Crystal & Space group & Case & measured & Functional & Remark & Result \\
\hline
Sb1 Se1 & P6_3/mmc, no. 194 & - & - & DFT (PBE) & doubtful: it includes the strain energy of another functional's geometry & energy of formation 0.03 eV/atom \\
GaAlP2 & P3m1 & - & - & PBE+D3 & - & volume 20.6 Å³/atom \\
La1 Nb1 O4 & P-4m2, no. 115 & - & - & DFT (PBE) & - & hole mass (harmonic mean over directions) 6.668 m_e \\
S2 Zr1 & - & two-dimensional (2D) nanosheet, uniaxial strain of +0.75% parallel to the shortest primitive vector & - & GFN1-xTB (tight binding) & without LO-TO splitting & top optical phonon 281 cm-1 \\
wurtzite CdSe & P6_3mc, no. 186 & uniaxially strained by +1% along [0001] & - & DFT (PBE) & - & lowest optical phonon at the zone centre (negative if imaginary) 34.66 cm⁻¹ \\
Ga2 In1 P3 & I-4m2, no. 119 & - & - & PET-OMat-S (machine-learned potential) & - & bulk modulus 69 GPa \\
Ir4 Li2 Sc1 Ta1 & R-3m, no. 166 & - & - & DFT (PBE) & - & energy of formation -0.56 eV/atom \\
Ni1 Si4 Zr3 & Pm, no. 6 & - & - & DFT (PBEsol) & - & density 5.682 g/cm³; mean distance to the nearest neighbour 2.489 Å; lattice constant a 5.126 Å; lattice constant b 3.792 Å; lattice constant c 6.797 Å; β of the conventional cell 100.3 ° \\
beta-GaSe & P6_3/mmc, no. 194 & - & a = 3.759 Å (β (GaS type), β assignment uncertain), density = 5.03 g/cm³ (hexagonal) & PBE+D3(BJ) & - & lattice constant a 3.777 Å; lattice constant c 15.97 Å; density 5.006 g/cm³; mean distance to the nearest neighbour 2.467 Å \\
As1 B1 Ga1 N1 & R3m, no. 160 & - & - & PET-OMat-S (machine-learned potential) & - & elastic constant C44 64.83 GPa \\
Co2 Pd1 Pt1 & Pmmm, no. 47 & (001)-plane biaxial strain: -0.75% & - & DFT (PBEsol) & - & lattice constant a 2.619 Å; lattice constant b 3.643 Å; lattice constant c 5.309 Å; density 13.75 g/cm³; mean distance to the nearest neighbour 2.604 Å; shortest distance from Pd to its first shell of neighbours 2.612 Å \\
Sr2PbTi3O9 & P4/mmm & +1% biaxial strain in the (001) plane & - & DFT (PBE) & doubtful: the result may have an error that comes from the set-up or the analysis & hole mass (harmonic mean over directions) 1.451 m_e \\